* Ca2BiCl (R-3m), gap: own, wavelength: 2000, thickness: 500: r²SCAN+rVV10 with independent particles and r²SCAN+rVV10's gap, at long wavelengths static refractive index in the independent-particle approximation 2.72, Δn(ω→0) in the IPA 0.056